Simulation summary

OH-terminated m-HfO$_{2}$($\bar{1}$11) (terminal OH: 2.3 nm⁻², bridging OH: 2.3 nm⁻²), I atom (in HfI3; bonded to Hf, and to Hf of the surface; accepting 2 H bonds from O; one of 2 alike) of the adsorbed product of the step O-H* + HfI4 → O-HfI3* + HI, coverage 0.76 per nm²
functional: PBEsol ΔSCF on r2SCAN+rVV10 geometries
remark: not checked against measurements; the product may have lower forms
I 3d5/2 binding energy shift relative to I bonded to Hf in gas-phase HfI$_{4}$: -2.18 eV

clean Mo(110) surface, reaction Ru(C6H6)(chd) → C12H13Ru* + H* (by C-H scission; Ru(C6H6)(chd) = (benzene)(1,3-cyclohexadiene)ruthenium), 1.12 nm² cell, gas at 10 Pa
functional: transition-state theory on optB88-vdW//r2SCAN+rVV10
remark: r2SCAN+rVV10 missed its lab check on sticking probabilities; assumes that the H is carried off; crowded by its periodic images; the adsorbed molecule has a nearly broken bond
log10 of the net rate per site in s⁻¹ at 150 °C, for this reaction in the absence of competing ones: -4.6
log10 of the net rate per site in s⁻¹ at 250 °C, for this reaction in the absence of competing ones: -1.3
log10 of the net rate per site in s⁻¹ at 350 °C, for this reaction in the absence of competing ones: 1.0
log10 of the net rate per site in s⁻¹ at 450 °C, for this reaction in the absence of competing ones: 2.7

Li-rich antiphase boundary on (1 0 1) with displacement vector 1/2[1 -1 0] in L12 Al3Li
functional: r2SCAN
remark: not checked against measurements
antiphase boundary energy at the chemical potential of elemental Al: 0.138 J/m²

NiAl (#221), Sn in solid solution, rich limits set by the pure elements or spontaneous vacancies, ignoring other compounds
functional: RPBE on r2SCAN geometries
remark: the same calculation in r2SCAN missed its lab check; this route is in doubt
activation energy for Ni-vacancy-mediated diffusion at equilibrium under Ni-rich conditions, referenced to the most stable site: 5.89 eV
activation energy for Al-vacancy-mediated diffusion at equilibrium under Ni-rich conditions, referenced to the most stable site: 2.27 eV
activation energy for Ni-vacancy-mediated diffusion at equilibrium under Al-rich conditions, referenced to the most stable site: 2.77 eV
activation energy for Al-vacancy-mediated diffusion at equilibrium under Al-rich conditions, referenced to the most stable site: 3.32 eV

YMgCu4 (F-43m), (110) top surface, current in that plane and perpendicular to [1-10], single crystal with fully diffuse surfaces
functional: r2SCAN + a Boltzmann size-effect model
remark: not checked against measurements; its bulk resistivity comes from a calculation that missed its lab check
square-wire resistivity at 295 K and 5 nm linewidth: 36.5 micro-ohm cm
square-wire resistivity at 295 K and 10 nm linewidth: 25.1 micro-ohm cm
square-wire resistivity at 295 K and 20 nm linewidth: 19.2 micro-ohm cm

β-Si3N4(0001) with 6.0 NH2 and 6.0 NH per nm², reaction N-H* + SiH3(NMe2) → N-SiH3* + HNMe2 (first ligand exchange), 1.50 nm² cell
functional: transition-state theory on RPBE//r2SCAN+rVV10
remark: r2SCAN+rVV10 missed its lab check on barriers
log10 of the barrier-crossing rate in s⁻¹ per vacant site from the gas phase at 100 °C and 1 Torr: -21.5
log10 of the barrier-crossing rate in s⁻¹ per vacant site from the gas phase at 200 °C and 1 Torr: -16.9
log10 of the barrier-crossing rate in s⁻¹ per vacant site from the gas phase at 300 °C and 1 Torr: -13.9
log10 of the barrier-crossing rate in s⁻¹ per vacant site from the gas phase at 400 °C and 1 Torr: -11.7

2H-WSe$_{2}$, Sc on the W site
functional: r2SCAN+rVV10
remark: the spin is unsure
number of unpaired electrons in the -2 charge state: 1
number of unpaired electrons in the -3 charge state: 0.0
local magnetic moment on the Sc atom in charge state -2, within its PAW sphere: 0.07 μB

wurtzite-structure GaN with 4.17% of its cation sites occupied by Y, stress-free, one quasi-random Ga46Y2N48 cell
functional: HSE06
remark: not checked against measurements
a lattice parameter: 3.210 Å
unit-cell dimension along the c axis: 5.201 Å

Ru(0001) with 1.0 F/nm² on the terrace, etch step *RuO2 + *F → RuO2F(g) (the Ru is an adatom, and takes F from the terrace), 1.01 nm² cell
functional: rev-vdW-DF2//r2SCAN+rVV10
remark: not checked against measurements; the open-shell product is less sure
reaction energy with the separated products as the final state: 4.37 eV
product desorption energy: 4.65 eV

RhCl adsorbed on CO-precovered Rh(211) with 5.6 CO per nm², 1.07 nm² cell
functional: optB88-vdW//rev-vdW-DF2
remark: the same calculation in rev-vdW-DF2 missed its lab check on clean surfaces
energy of formation from Rh(s), HCl(g) and H$_{2}$(g): -0.80 eV
change in adsorbate binding energy from the clean surface (positive = weakened, negative = strengthened): 0.39 eV

(2,4-dimethylpentadienyl)(ethylcyclopentadienyl)ruthenium adsorbed on W(110), with half a layer of O in threefold hollows (2×1), coverage 0.88 per nm², intact
functional: r2SCAN+rVV10
remark: not checked against measurements
adsorption energy, negative when adsorption is favourable: -1.19 eV

Mg in place of one Cu atom 5.4 Å below the Cu(100) surface
functional: r2SCAN+rVV10 on rescaled rev-vdW-DF2 geometries
remark: the same calculation in rev-vdW-DF2 missed its lab check on pure metals
substitutional energy of Mg at the Cu site (μ_Mg and μ_Cu from the pure solids): 0.06 eV